DFT results

Calculations on a Pd₂PtGe₃(011) slab [#62] with RPBE yield a DFT-RPBE adsorption energy E_ads of H of -0.01 eV.
Calculations on a Ti₃TaN₄(100) slab [#139] (slab: large) with RPBE yield a DFT-RPBE adsorption energy E_ads of H of -0.31 eV.
Calculations on a Hf₂Ta₂C₃N(001) slab [#123] with RPBE yield a DFT-RPBE adsorption energy E_ads of H of -0.12 eV, a DFT-RPBE adsorption energy E_ads of N of 0.03 eV and a hydrogen adsorption energy minus nitrogen adsorption energy calculated with the RPBE functional of -0.15 eV.
Calculations on the (001) surface of CsNiPd14BS2 [P1] with RPBE yield a DFT-RPBE adsorption energy E_ads of H of -0.07 eV.
Calculations on a LiCa₂Si₃(111) slab [#69] with RPBE yield a DFT-RPBE adsorption energy E_ads of H of -0.69 eV, an energy of adsorption of NH₂ (GGA-RPBE) of -1.14 eV and a difference in adsorption energy (H minus NH₂) calculated with the RPBE functional of 0.45 eV.
With RPBE, we obtain for the (100) surface of Sc6Mg6ReAu11Sn12 [Pm] a DFT-RPBE adsorption energy E_ads of H of -0.16 eV, a DFT-RPBE adsorption energy E_ads of S of -1.41 eV and a hydrogen adsorption energy minus sulfur adsorption energy calculated with the RPBE functional of 1.24 eV.
With RPBE, we obtain for an YPdSb(210) slab [#62] a DFT-RPBE adsorption energy E_ads of H of 0.02 eV.
With RPBE, we obtain for an YPd₅Hg₂(001) slab [#139] a DFT-RPBE adsorption energy E_ads of H of -0.04 eV.